First-principles data

RPBE//rev-vdW-DF2 run on reaction Ru(cod)(CO)3(g) + 1/9 (CH3)3CNH2(g) → Ru(s) + 59/18 CH3CCH(g) + 3/2 CO2(g) + 1/9 HCN(g), cod: 1,5-cyclooctadiene (remark: this method missed its lab check, putting depositions too far uphill) finished: electronic reaction energy ΔEr = 3.85 eV, reaction free energy ΔG(T = 200 °C, pi = 1 bar for each gas) = 0.39 eV, reaction free energy ΔG(T = 300 °C, pi = 1 bar for each gas) = -0.26 eV, reaction free energy ΔG(T = 400 °C, pi = 1 bar for each gas) = -0.91 eV
DFT (r2SCAN) run on oxygen atom at a regular site near the amorphous HfO2/amorphous In2O3 interface, 6.5 Å into the amorphous In2O3 from interface 2, total charge +1, reaction: O-H → H on another O, sought towards the channel's middle (remark: one path at one site in one model; may include a change elsewhere in the stack; not checked against measurements) finished: reaction energy = -0.88 eV
ωB97X-D3(BJ) run on gaseous In(allyl)Me⁺, singlet, cation of: (allyl)(methyl)indium finished: Hirshfeld charge on In = 0.90 e, Hirshfeld partial charge on the allyl moiety = 0.09 e, sum of Hirshfeld atomic charges over the CH3 ligand = 0.02 e
rev-vdW-DF2 run on I/CoSi(100) adlayer system with atomic I on the mixed Co/Si termination, 1.17 nm² cell (remark: at best metastable in rev-vdW-DF2) finished: φ (coverage 7.7 nm⁻²) = 5.07 eV, average Bader charge per adsorbate at a coverage of 7.7 nm⁻² = -0.21 e
transition-state theory on r²SCAN+rVV10 run on TiN(111) covered by a complete O layer continuing the N sublattice, with H on one third of the O atoms, reaction O-H* + CoCp2 → O-Co(C5H5)* + CpH (CoCp2 = bis(cyclopentadienyl)cobalt), 0.93 nm² cell, gas at 10 Pa (remark: this method missed its lab check on sticking probabilities; from a constrained structure, not a true saddle; with estimated vibrations) finished: activation energy for reaction out of the adsorbed state from the Arrhenius equation at 250 °C = 0.73 eV, log10 of the frequency factor for reaction of the adsorbed molecule in s⁻¹ at 250 °C = 13.5, log k (base 10, k in s⁻¹) for the surface reaction from the adsorbed state at 250 °C = 6.4, log10 of the probability of reaction per gas-surface collision at 250 °C = -3.5
hybrid DFT (HSE06) run on bixbyite indium(III) oxide, H_i-V_In, charge -1, spin 1/2, on the In site with 6 O at a mean 2.19 Å, about C1 symmetry, nucleus: In with 6 O at 2.13 to 2.26 Å, 4.77 Å from the atom with the most spin (remark: this charge is never the stable one; the isotropic part lacks core polarization) finished: isotropic hyperfine coupling constant a_iso for ¹¹⁵In = -25.8 MHz, axial hyperfine parameter b for indium-115 (with A∥ = a + 2b) = 1.44 MHz
ωB97M-V/SMD//B3LYP-D4 run on first transition state of Si-O bond breaking in the wet etching of SiO2 by aqueous HF2⁻ (cluster model Si(OSiH3)(OH)F-OSiH3), 3 further explicit waters, etchant at 1 mol/L, associative path; at this point: Si-F forms and 2 H transfers finished: Wiberg bond index of the Si–O bond to the leaving group = 0.73, intrinsic atomic orbital (IAO) charge on the Si center = 1.96 e, charge of the departing O atom in the intrinsic atomic orbital basis = -1.01 e, WBI(Si–F, forming) = 0.16
DFT (r2SCAN) run on amorphous In-Ga oxide (In:Ga = 3:1), In atom (neighbours O at 2.07, 2.14, 2.23, 2.25 and 2.30 Å; H at 1.77 Å; nearest metal In at 3.00 Å; 1.77 Å from the defect) at interstitial H (charge -1; as H on metal; nearest metals In at 1.8 Å, In at 2.2 Å, In at 2.5 Å, In at 3.0 Å and In at 3.1 Å) (remark: such values missed their lab check, which had only other elements; a learned potential made the glass; usually not the lowest form at this charge) finished: ¹¹⁵In nuclear quadrupole coupling constant (C_Q) = -329 MHz, quadrupolar asymmetry parameter ηQ = 0.50
r²SCAN+rVV10 run on coincidence interface of Cu(111) with Ru(0001), matched at 13:12 surface cells, rotated by 16.1°, Ru strained by -2.7% and -2.7% (remark: the same calculation in r2SCAN missed its lab check; an idealized interface) finished: work of adhesion, Wad = 3.95 J m-2
ωB97X-D3(BJ) run on product complex of the gas-phase protolysis Ru(C2H5)Cp(CO)2 + HCl → Ru(C2H5)Cl(CO)2 + CpH, singlet finished: relative entropy at 298 K and 1 bar (vs. separated reactants) = -147.0 J/(mol K), Hirshfeld charge of the first reactant fragment = 0.29 e
rev-vdW-DF2//r²SCAN+rVV10 run on hydroxylated monoclinic HfO2(001), with 7.6 bridging OH per nm², after adsorbing 7.6 HCl per nm², removal of one surface atom as H2O(g), 1.05 nm² cell (remark: not checked against measurements; an upper bound) finished: E_rem, lowest value among the sites found, any ligands sourced from the surface = 1.51 eV
ωB97M-V//ωB97X-D3(BJ) run on electron-impact dissociative attachment of IrH2Cl2 gas forming IrH2Cl and Cl⁻ (remark: not checked against measurements) finished: thermodynamic energy threshold E_thr at 0 K = -0.21 eV